First-principles data

formula	space group	system	functional	remark	result
Ti2CoCu	Fm-3m	(110) surface, 4.2 Å film	r2SCAN meta-GGA	-	theoretical band gap 0.00 eV
Pd8Pt4Ba	#12	neutral Ar at an interstitial site, relative to the pure elements, supercell of 26 atoms	rMS-RPBEl	doubtful: it includes the strain energy of another functional's geometry	defect formation energy 4.83 eV
Sn2Cd2MgSe5	#8	neutral vacancy on the Sn sublattice (site 2 of 2), 30-atom supercell	r2SCAN meta-GGA	-	density of states within about 0.4 eV of the Fermi level 0.226 states/eV per atom
Ni5Pt3Ge3Si5	#8	Co substitutional on Ni (next to 3 Ge, 3 Ni, 1 Pt and 3 Si), 1-in-10 replacement	DFT (PBEsol)	-	density of states within about 0.4 eV of the Fermi level 0.308 states/eV per atom
Na5H4F	#166	neutral Na interstitial, 30-atom supercell	PBEsol+D3(BJ)	-	theoretical gap between filled and empty levels 0.000 eV
HfTa3C4	Cmmm	neutral Ta vacancy (site 2 of 2), 32-atom cell, from the pure elements	r2SCAN meta-GGA	-	defect formation energy 4.97 eV
Co2Pu	#227	-	DFT (PBEsol)	doubtful	density of states within about 0.4 eV of the Fermi level 2.260 states/eV per atom; spin polarisation near the Fermi level 72.56 %; largest spin moment on one atom 4.482 μB
Mo4W4Ta	#139	-	EAM (force field)	without LO-TO splitting	top optical phonon 246 cm⁻¹